First-principles data

MgRhSi2 [Cmcm], (010) surface, 13.4 Å film | r2SCAN+D3(BJ)-ATM | electron work function 3.69 eV
(101) intermetallic Pt$_3$Ga surface [I4/mcm], 4.5 Å thick layer | TM (remark: doubtful: the cells may differ in a second way, such as a distortion that only some of them made, so their differences needn't come from the stated change) | electron work function 5.28 eV
(110) intermetallic Ir$_4$Rh surface [I4/m], 12.8 Å thick layer | r2SCAN+SOC | electron work function 5.05 eV
YSc2CuAl3Ge2 [Amm2], (110) surface, 7.6 Å film | v2-sregTM | electron work function 3.73 eV
Zr2Ti2BiSb [I4mm], (100) surface, 7.9 Å film | DFT (LDA) | electron work function 3.66 eV
Ta$_2$BSe$_2$, substitutional tellurium on the selenium site in a sheet, 1/14 substitution | r2SCAN+D3(BJ)-ATM (remark: doubtful) | electron work function 5.28 eV
Sc5BiTe4 [Immm], (010) surface, 11.7 Å film | EV93 | electron work function 3.08 eV
cobalt telluride CoTe$_2$ [C2/m], (110) facet, 10.0 Å thick layer | r2SCAN+rVV10 | electron work function 4.93 eV
(0001) intermetallic Ca$_2$RuZn$_6$ surface [P$\bar{3}$m1], 17.4 Å thick layer | SG4 | electron work function 3.69 eV
intermetallic Ru$_2$AuAl$_3$, (110) slab, ≈11-Å-thick layer with the outermost Al substituted by Mg, indices in the ordered crystal's lattice basis | optPBE-vdW | electron work function 4.28 eV
(110) intermetallic MnRhCoZn surface [F$\bar{4}$3m], 4.1 Å thick layer | DFT (LDA) (remark: doubtful) | electron work function 4.58 eV
magnesium manganese germanide MgMnGe, (100) slab, ~8 Å thick, outermost Mg replaced by Zn | DFT-r2SCAN (remark: doubtful) | electron work function 4.31 eV